DFT results

MgTa2Ir3Sb3 (Cc) by DFT (r2SCAN) -> electron density of states mass 0.62 m_e, effective density of conduction states at 300 K 1.2e+19 per cm³, distance to the next conduction band 0.58 eV, hole mass 1.8 m_e, hole density of states mass 5.0 m_e, effective density of valence states at 300 K 2.8e+20 per cm³
Zr2InN (Cmcm) by DFT (r2SCAN) -> plasma frequency 3.58 eV, rms Fermi velocity 3.92 ×10⁵ m/s, resistivity times mean free path 16.7 ×10⁻¹⁶ Ω m², lowest plasma frequency 3.06 eV, highest plasma frequency 4.06 eV, resistivity times mean free path along best axis 12.6 ×10⁻¹⁶ Ω m²